DFT results

| crystal | symmetry | theory | result |
|---|---|---|---|
| yttrium sulfide | Ia-3, cubic | r²SCAN+SOC | spin-orbit split-off energy 0.070 eV; valence-band spin-splitting energy 0.00 meV; linear spin-splitting coefficient for holes 0.00 eV Å; conduction-band spin splitting Δc 0.00 meV; conduction band spin splitting parameter αc 0.00 eV Å |
| Ti4Mn3Cu | P4/mmm, tetragonal | r2SCAN | electronic DOS at the Fermi energy 0.84 per eV per atom |
| NiCuAu | C2/m | r2SCAN | plasma frequency ωp 4.94 eV; vF,rms 5.18 ×10⁵ m/s; λ × ρ0 11.4 ×10⁻¹⁶ Ω m²; smallest principal plasma frequency 4.48 eV; highest plasma frequency ωp in any direction 5.62 eV; resistivity–mean free path product along the best axis 9.56 ×10⁻¹⁶ Ω m² |
| YNiF6 | P-1 | HSE06 | computed minimum direct energy gap 3.13 eV |